First-principles data

| Formula | Symmetry | Case | Functional | Volume per atom [Å3/atom] |
|---|---|---|---|---|
| tetragonal KLaSn$_2$O$_6$ | P4/mmm | at p = 2.5 GPa | MACE-MPA-0 (machine-learned potential) | 14 |
| rhombohedral SrHfO$_2$ | R3m | - | PBEsol | 18 |